Computed values

| Formula | Symmetry | System | Theory | Remark | Highest-frequency Γ mode without LO–TO splitting [cm^-1] |
|---|---|---|---|---|---|
| SnSi5 | P3m1, trigonal | (0001) biaxial strain, ε = +1.2% | GFN1-xTB (tight binding) | without LO-TO splitting | 463 |